Calculated properties

| formula | symmetry | system | functional | remark | result |
|---|---|---|---|---|---|
| Al2Mg2S2Se3 | - | neutral Al antisite on the Mg site in a sheet, supercell size: 36 atoms | r²SCAN | - | distance between the outermost atomic planes 12.29 Å; average outward relaxation of the first-neighbor shell around the defect -0.101 Å; maximum atomic displacement in the host lattice 0.106 Å |
| InCu2Se2S | Cc | - | HSE | doubtful: it includes the strain energy of another functional's geometry | formation energy from the elements -0.43 eV atom⁻¹ |